[HSE06] 4H-SiC [P63mc], B on C's site next to Sc on Si's site, 4H polytype, charge -1, spin 1/2, on the hexagonal site of C and the quasi-cubic site of Si, about Cs symmetry, nucleus: B with 3 Si at 1.90 to 1.91 Å and 1 Sc at 2.15 Å, part of the defect and with the most spin (remark: in a test radical the isotropic part was over 25% off the all-electron value): principal ¹¹B hyperfine value (smallest in size) = 5.93 MHz, principal ¹¹B hyperfine value (middle in size) = 6.20 MHz, principal ¹¹B hyperfine value (largest in size) = 116 MHz, core-polarization part of the isotropic ¹¹B hyperfine coupling = -48.8 MHz
[HSE06] BN [F-43m], Si on B's site next to a vacancy of B, charge +1, spin 3/2, about Cs symmetry, nucleus: B with 4 N at 1.53 to 1.58 Å, 3.1 Å from the atom with the most spin, mean of 4 alike (remark: in a test radical the isotropic part was over 25% off the all-electron value): principal ¹¹B hyperfine value (smallest in size) = -4.62 MHz, principal ¹¹B hyperfine value (middle in size) = -7.46 MHz, principal ¹¹B hyperfine value (largest in size) = -8.20 MHz, core-polarization part of the isotropic ¹¹B hyperfine coupling = 0.61 MHz